Computed values

DFT-r2SCAN predicts that orthorhombic Na$_2$ZnSi$_2$O$_6$ (Fdd2, #43) (at T = 600 K) has a phonon frequency at 50% of cumulative κ$_{lat}$ (grain size 100 nm) of 62 cm^-1 and a phonon frequency at 90% of cumulative κ$_{lat}$ (grain size 100 nm) of 420 cm^-1.
DFT-r2SCAN gives monoclinic Ca$_2$GaRuO$_6$ (P2$_1$/c, #14) (at T = 600 K) a phonon frequency at 50% of cumulative κ$_{lat}$ (grain size 100 nm) of 96 cm^-1 and a phonon frequency at 90% of cumulative κ$_{lat}$ (grain size 100 nm) of 240 cm^-1.
DFT-r2SCAN predicts that rhombohedral K$_2$Ge(IO$_3$)$_6$ (R$\bar{3}$, #148) (at T = 300 K) has a phonon frequency at 50% of cumulative κ$_{lat}$ (grain size 100 nm) of 44 cm^-1 and a phonon frequency at 90% of cumulative κ$_{lat}$ (grain size 100 nm) of 197 cm^-1.
DFT-r2SCAN predicts that trigonal Ba$_3$Si$_6$O$_{12}$N$_2$ (P$\bar{3}$, #147) (at T = 300 K) has a phonon frequency at 50% of cumulative κ$_{lat}$ (grain size 100 nm) of 98 cm^-1 and a phonon frequency at 90% of cumulative κ$_{lat}$ (grain size 100 nm) of 477 cm^-1.
DFT-r2SCAN gives CdGeN2 (Pna21) (at 600 K) a phonon frequency at 50% of cumulative κ$_{lat}$ (grain size 100 nm) of 67 cm^-1 and a phonon frequency at 90% of cumulative κ$_{lat}$ (grain size 100 nm) of 222 cm^-1.
r2SCAN+U gives MnCr2O4 (Fd-3m) (at 300 K) a phonon frequency at 50% of cumulative κ$_{lat}$ (grain size 100 nm) of 125 cm^-1 and a phonon frequency at 90% of cumulative κ$_{lat}$ (grain size 100 nm) of 294 cm^-1.
r2SCAN+rVV10 gives cubic Ba$_2$AgAs (Fm$\bar{3}$m, #225) (at T = 300 K) a phonon frequency at 50% of cumulative κ$_{lat}$ (grain size 100 nm) of 54 cm^-1 and a phonon frequency at 90% of cumulative κ$_{lat}$ (grain size 100 nm) of 98 cm^-1.
DFT-r2SCAN predicts that hexagonal YNbN$_2$ (P6$_3$/mmc, #194) (at T = 300 K) has a phonon frequency at 50% of cumulative κ$_{lat}$ (grain size 100 nm) of 179 cm^-1 and a phonon frequency at 90% of cumulative κ$_{lat}$ (grain size 100 nm) of 230 cm^-1.
r2SCAN+rVV10 predicts that tetragonal ThNBr (thorium nitride bromide) (P4/nmm, #129) (at T = 300 K) has a phonon frequency at 50% of cumulative κ$_{lat}$ (grain size 100 nm) of 87 cm^-1 and a phonon frequency at 90% of cumulative κ$_{lat}$ (grain size 100 nm) of 441 cm^-1.
DFT-r2SCAN gives holmium stannate pyrochlore (at T = 300 K) a phonon frequency at 50% of cumulative κ$_{lat}$ (grain size 100 nm) of 67 cm^-1 and a phonon frequency at 90% of cumulative κ$_{lat}$ (grain size 100 nm) of 280 cm^-1.
DFT-r2SCAN predicts that monoclinic CrOSe (C2/m, #12) (at T = 300 K) has a phonon frequency at 50% of cumulative κ$_{lat}$ (grain size 100 nm) of 94 cm^-1 and a phonon frequency at 90% of cumulative κ$_{lat}$ (grain size 100 nm) of 244 cm^-1.
r2SCAN+rVV10 gives orthorhombic K$_2$LiTiAs$_2$ (Ibam, #72) (at T = 300 K) a phonon frequency at 50% of cumulative κ$_{lat}$ (grain size 100 nm) of 63 cm^-1 and a phonon frequency at 90% of cumulative κ$_{lat}$ (grain size 100 nm) of 133 cm^-1.
DFT-r2SCAN gives tetragonal CeOs$_4$B$_4$ (P4$_2$/n, #86) (at T = 300 K) a phonon frequency at 50% of cumulative κ$_{lat}$ (grain size 100 nm) of 89 cm^-1 and a phonon frequency at 90% of cumulative κ$_{lat}$ (grain size 100 nm) of 175 cm^-1.
r2SCAN+rVV10 predicts that YSiTe3 (P-31m) (at 600 K) has a phonon frequency at 50% of cumulative κ$_{lat}$ (grain size 100 nm) of 36 cm^-1 and a phonon frequency at 90% of cumulative κ$_{lat}$ (grain size 100 nm) of 75 cm^-1.
r2SCAN+U predicts that monoclinic K$_2$CoO$_2$ (P2$_1$/c, #14) (at T = 300 K) has a phonon frequency at 50% of cumulative κ$_{lat}$ (grain size 100 nm) of 54 cm^-1 and a phonon frequency at 90% of cumulative κ$_{lat}$ (grain size 100 nm) of 140 cm^-1.
DFT-r2SCAN gives rhombohedral ZnCN$_2$ (zinc cyanamide) (R$\bar{3}$m, #166) (at T = 300 K) a phonon frequency at 50% of cumulative κ$_{lat}$ (grain size 100 nm) of 99 cm^-1 and a phonon frequency at 90% of cumulative κ$_{lat}$ (grain size 100 nm) of 256 cm^-1.
DFT-r2SCAN predicts that monoclinic LuYO$_2$(O$_2$) (Cm, #8) (at T = 600 K) has a phonon frequency at 50% of cumulative κ$_{lat}$ (grain size 100 nm) of 94 cm^-1 and a phonon frequency at 90% of cumulative κ$_{lat}$ (grain size 100 nm) of 230 cm^-1.
DFT-r2SCAN predicts that rhombohedral Sr$_6$Cr$_9$O$_2$S$_{22}$ (R$\bar{3}$, #148) (at T = 300 K) has a phonon frequency at 50% of cumulative κ$_{lat}$ (grain size 100 nm) of 41 cm^-1 and a phonon frequency at 90% of cumulative κ$_{lat}$ (grain size 100 nm) of 127 cm^-1.
r2SCAN+rVV10 gives monoclinic AgGaTeSe (Cc, #9) (at T = 300 K) a phonon frequency at 50% of cumulative κ$_{lat}$ (grain size 100 nm) of 36 cm^-1 and a phonon frequency at 90% of cumulative κ$_{lat}$ (grain size 100 nm) of 91 cm^-1.
r2SCAN+rVV10 gives cubic Sm$_3$Au$_3$Bi$_4$ (I$\bar{4}$3d, #220) (at T = 600 K) a phonon frequency at 50% of cumulative κ$_{lat}$ (grain size 100 nm) of 28 cm^-1 and a phonon frequency at 90% of cumulative κ$_{lat}$ (grain size 100 nm) of 74 cm^-1.
DFT-r2SCAN gives tetragonal BaB$_2$C$_2$ (I4/mcm, #140) (at T = 600 K) a phonon frequency at 50% of cumulative κ$_{lat}$ (grain size 100 nm) of 358 cm^-1 and a phonon frequency at 90% of cumulative κ$_{lat}$ (grain size 100 nm) of 684 cm^-1.
r2SCAN+U gives Mn-cordierite (Mn$_2$Al$_4$Si$_5$O$_{18}$) (at T = 300 K) a phonon frequency at 50% of cumulative κ$_{lat}$ (grain size 100 nm) of 78 cm^-1 and a phonon frequency at 90% of cumulative κ$_{lat}$ (grain size 100 nm) of 291 cm^-1.
DFT-r2SCAN gives monoclinic CaGa$_2$O$_4$ (calcium gallate) (P2$_1$/c, #14) (at T = 600 K) a phonon frequency at 50% of cumulative κ$_{lat}$ (grain size 100 nm) of 45 cm^-1 and a phonon frequency at 90% of cumulative κ$_{lat}$ (grain size 100 nm) of 242 cm^-1.
DFT-r2SCAN gives monoclinic NaYSiS$_4$ (P2$_1$, #4) (at T = 300 K) a phonon frequency at 50% of cumulative κ$_{lat}$ (grain size 100 nm) of 42 cm^-1 and a phonon frequency at 90% of cumulative κ$_{lat}$ (grain size 100 nm) of 277 cm^-1.